an O vacancy with added H near the interface of orthorhombic Hf0.5Zr0.5O2(100) on amorphous SiO2, 0.3 Å into the orthorhombic Hf0.5Zr0.5O2 from interface 1 by r2SCAN meta-GGA (remark: one site in one model; includes a wider rearrangement of the stack; the same calculation in HSE06 missed its lab check) → ε(+1/-1) − E_VBM (orthorhombic Hf0.5Zr0.5O2) 3.45 eV